DFT results

With r2SCAN on r2SCAN+rVV10 geometries, we obtain for a surface Al atom (bonded to 5 O, and to N of the adsorbate; 1.8 Å below the adsorbate-free surface's top heavy atom) beside intact adsorbed Mo(NMe2)4 on amorphous Al2O3 with 7.2 OH per nm² (coverage 0.90 per nm²) (remark: one small patch, and a learned potential made the glass; the surface is metastable, as it has a lower form; at best metastable, as a reacted form is lower) a Bader charge of Al (ground state) of 2.50 e and a Bader charge of Al (with the core hole, counting its charge) of 2.90 e.